First-principles data

We ran transition-state theory on optB88-vdW//r2SCAN+rVV10 on the reaction [C4H9S]* + ZrCp(NMe2)3 → NMe2* + [C4H9S]Zr(C5H5)(NMe2)2 (ZrCp(NMe2)3 = (cyclopentadienyl)tris(dimethylamido)zirconium) at a full inhibitor layer of butanethiol (bound by BuSH + OH* → C4H9S* + H2O; 3.3 per nm²), less one molecule per cell, on amorphous HfO2 surface with an OH density of 6.7 nm⁻² (1.19 nm² periodic slab, gas held at 10 Pa) (remark: not checked against measurements; in the adsorbed product the ligand only bridges to the surface; no saddle was found; one patch of a glass that a learned potential made; the products lie above the transition state; with estimated vibrations) and found that its log10(net TOF / s⁻¹) at 150 °C, without competing reactions is -10.2, its log10(net TOF / s⁻¹) at 250 °C, without competing reactions is -8.8 and its log10(net TOF / s⁻¹) at 350 °C, without competing reactions is -6.8.

When tricarbonyl(cycloheptatriene)molybdenum adsorbed on a full inhibitor layer of 3-hexyne (bound by hexyne → C6H9* + ½ H2; 2.8 per nm²), less one molecule per cell, on clean TiN(100) surface (1.78 nm² supercell) is calculated with transition-state theory on rev-vdW-DF2//r2SCAN+rVV10 (remark: not checked against measurements; its electronic state is in doubt; with estimated vibrations), the Arrhenius E_des for intact molecular desorption at 250 °C is 0.94 eV, the log10 of the molecular desorption rate constant in s⁻¹ at 150 °C is 9.0, the log10 of the molecular desorption rate constant in s⁻¹ at 250 °C is 11.2 and the log10 of the molecular desorption rate constant in s⁻¹ at 350 °C is 12.6.

We ran transition-state theory on HSE06-D3(BJ)//r2SCAN+rVV10 on the reaction MoOCl4 → MoOCl3* + Cl* on H/Ge(100)-(2×1) at one H per dimer atom (1.28 nm² periodic slab, gas held at 10 Pa) (remark: r2SCAN+rVV10 missed its lab check on sticking probabilities; an electron probably moves on adsorption; its electronic state is in doubt; the saddle may be that of another motion; with estimated vibrations) and found that its log10 of the surface reaction rate constant relative to the adsorbed state, k in s⁻¹, T = 250 °C is 5.0.

We ran transition-state theory on HSE06-D3(BJ)//r2SCAN+rVV10 on the reaction O-H* + Ru(EtCp)2 → O-Ru(EtCp)* + EtCpH (Ru(EtCp)2 = bis(ethylcyclopentadienyl)ruthenium) at a full inhibitor layer of tris(dimethylamino)(methyl)silane (bound by SiMe(NMe2)3 + H* → SiC5H15N2* + C2H7N; 1.4 per nm²), less one molecule per cell, on amorphous SiO2 with 4.1 OH per nm² (1.45 nm² cell, gas at 10 Pa) (remark: not checked against measurements; one patch of a glass that a learned potential made; the slab has a lower form; with estimated vibrations) and found that its decadic logarithm of the rate constant for release of the gaseous product from the surface in s⁻¹ at 250 °C is 2.0 and its log10 of the reactive sticking probability at 250 °C is -16.0.

We ran r2SCAN+rVV10 on the reaction O-H* + MoO2Cl2 → O-MoO2Cl* + HCl at a full inhibitor layer of (dimethylamino)dimethyl(octyl)silane (bound by SiMe2(nOct)(NMe2) + H* → SiC10H23* + C2H7N; 2.7 per nm²) on amorphous Al2O3 with 7.2 OH per nm² (1.11 nm² cell) (remark: not checked against measurements; one patch of a glass that a learned potential made; the slab has a lower form) and found that its reaction energy from the separated reactants to the separated products is 0.10 eV.

When H2O adsorbed on a full inhibitor layer of 1-hexyne (bound by BuCCH → C6H9* + ½ H2; 6.1 per nm²) on clean (111) facet of Cu (1.48 nm² supercell) is calculated with rev-vdW-DF2//r2SCAN+rVV10 (remark: r2SCAN+rVV10 missed its lab check on layers' densities and losses; includes a rearrangement of the surface), the E_ads of the molecule (negative = bound) is -0.06 eV.

We ran transition-state theory on optB88-vdW//r2SCAN+rVV10 on (2,4-dimethylpentadienyl)(ethylcyclopentadienyl)ruthenium adsorbed on clean (110) facet of Mo (1.12 nm² periodic slab, gas held at 10 Pa) (remark: not checked against measurements; crowded by its periodic images; the adsorbed molecule has a nearly broken bond) and found that its lg θ_eq for molecular adsorption at 250 °C, with no reactions considered is 0.0.

We ran transition-state theory on r2SCAN+rVV10 on trimethylaluminium adsorbed on a full inhibitor layer of butanethiol (bound by BuSH → C4H9S* + ½ H2; 6.1 per nm²) on clean (110) facet of W (1.48 nm² periodic slab, gas held at 10 Pa) (remark: not checked against measurements; with estimated vibrations) and found that its lg θ_eq for molecular adsorption at 250 °C, with no reactions considered is -9.5.

When bis(cyclopentadienyl)ruthenium adsorbed on rutile SnO2(110) with 4.7 nm⁻² terminal OH and 4.7 nm⁻² bridging OH (1.29 nm² supercell) is calculated with transition-state theory on rev-vdW-DF2//r2SCAN+rVV10 (remark: not checked against measurements; an electron probably moves on adsorption; sensitive to the slab's thickness), the Arrhenius E_des for intact molecular desorption at 250 °C is 0.51 eV, the log10 of the molecular desorption rate constant in s⁻¹ at 150 °C is 10.2, the log10 of the molecular desorption rate constant in s⁻¹ at 250 °C is 11.4, the log10 of the molecular desorption rate constant in s⁻¹ at 350 °C is 12.2 and the log10 of the molecular desorption rate constant in s⁻¹ at 450 °C is 12.8.

When the reaction C4H9S* + H2 → BuSH + H* at a full inhibitor layer of butanethiol (bound by BuSH → C4H9S* + ½ H2; 6.1 per nm²) on clean (0001) facet of Co (1.47 nm² supercell) is calculated with rev-vdW-DF2//r2SCAN+rVV10 (remark: r2SCAN+rVV10 missed its lab check on layers' densities and losses; a higher saddle may lie on the way; a lower path may exist; the saddle may be that of another motion), the E_TS − E(separated reactants) is 1.09 eV and the greatest barrier out of a local minimum on the reaction path is 0.68 eV.

We ran transition-state theory on HSE06-D3(BJ)//r2SCAN+rVV10 (no better than guessing on published processes) on the initial uptake of HfCl4 with no inhibitor on H-passivated Ge(100)-2×1 surface (one H per dimer atom) relative to amorphous SiO2 with 4.1 OH groups per nm² (precursor pressure of 10 Pa) (remark: r2SCAN+rVV10 missed its lab check on sticking probabilities; first steps on ideal surfaces, not a film's selectivity; one patch of a glass that a learned potential made; the limits are for a further step that takes 1 s or no time; the slab has a lower form; this approach missed its lab check on selectivity) and found that its lower-limit uptake-rate ratio of hydrogen-passivated germanium to SiO2 at 150 °C (log10 scale) is -12.2, its lower-limit uptake-rate ratio of hydrogen-passivated germanium to SiO2 at 250 °C (log10 scale) is -10.5, its high end of the range of log10(rate of uptake on Ge with H termination / rate on SiO2) at 150 °C is -10.5 and its high end of the range of log10(rate of uptake on Ge with H termination / rate on SiO2) at 250 °C is -9.3.

When the reaction N-H* + HfCp(NMe2)3 → N-Hf(C5H5)(NMe2)2* + HNMe2 (HfCp(NMe2)3 = (cyclopentadienyl)tris(dimethylamido)hafnium) on AlN(0001), with NH2 on three in four of the top Al atoms and NH3 on the rest (1.00 nm² cell) is calculated with optB88-vdW//r2SCAN+rVV10 (remark: not checked against measurements; the polar slab has an unscreened field), the reaction energy from the separated reactants to the separated products is -0.08 eV.